Simulation summary

## ordered AgTa0.5Nb0.5O3 (R3)
PET-OMat-S+D3(BJ) (machine-learned potential) results
V/N: 12 Å3/atom

## Ga3Al3N5P (P3m1)
DFT (PBE) results
V/N: 12 Å3/atom

## TaSi3C4 (P3m1), -0.8% uniaxial strain along [0001]
GFN1-xTB (tight binding) results
V/N: 12 Å3/atom

## GeSi2N4 (Pm), -2% uniaxial strain along [001]
DFT (PBE) results
V/N: 11 Å3/atom